First-principles data

1. (111)-oriented cubic Pd3Ag surface in Pm-3m, cubic, film 6.8 angstroms in thickness: r²SCAN vacuum work function 5.06 eV
2. AlB2-type BaGa2 in P6/mmm, (11-20) surface, 4.4 Å film: GGA-PBEsol vacuum work function 2.79 eV
3. (10-10)-oriented rhombohedral MgHfSn2 surface in R-3m, rhombohedral, film 5.7 angstroms in thickness: HSE vacuum work function 3.82 eV
4. Ti3WRu2, (110)-cut slab, thickness ~9 Å, Co replacing the outermost Ru atoms: r²SCAN (remark: doubtful) vacuum work function 4.41 eV
5. (10-10)-oriented hexagonal Pd6SiSb2 surface in P-62m, hexagonal, film 18.1 angstroms in thickness: GGA-PBEsol vacuum work function 4.70 eV
6. (11-20)-oriented rhombohedral Ti2TaNbC3 surface in R3m, rhombohedral, film 7.7 angstroms in thickness: SG4 vacuum work function 3.39 eV
7. Zr2ZnAl, (100)-cut slab, film thickness ca. 11 Å, Miller indices {110} in the underlying tetragonal lattice, Ga substitution at the outermost Al positions: vdW-DF2 vacuum work function 4.05 eV
8. (010)-oriented orthorhombic Ca2NiCuSn4 surface in Amm2, orthorhombic, film 4.4 angstroms in thickness: HSE (remark: doubtful) vacuum work function 3.59 eV